DFT results

With r2SCAN meta-GGA, we obtain for Li_i at the core of the undissociated screw dislocation in SiC (F-43m) (Burgers vector 1/2⟨110⟩, line along ⟨110⟩, core structure: glide set, reconstructed with a double period, one defect per 12.3 Å of line) (remark: this method missed its lab check in Si) a binding energy to the dislocation (positive = attractive) at a Fermi level 0.28 eV above the VBM of 0.74 eV and a binding energy to the dislocation (positive = attractive) at a Fermi level 1.72 eV above the VBM of 1.31 eV.
Calculations on S_Si at the 90° Shockley partial in Si (Fd-3m) (Burgers vector 1/6⟨112⟩, line along ⟨110⟩, glide plane (111), core structure: glide set, with the double-period reconstruction, one defect per 15.4 Å of line) with HSE06 on r2SCAN geometries (remark: the same calculation in r2SCAN missed its lab check) yield a binding energy to the dislocation (positive = attractive) at a Fermi level 0.09 eV above the VBM of 0.44 eV and a binding energy to the dislocation (positive = attractive) at a Fermi level 0.97 eV above the VBM of 1.64 eV.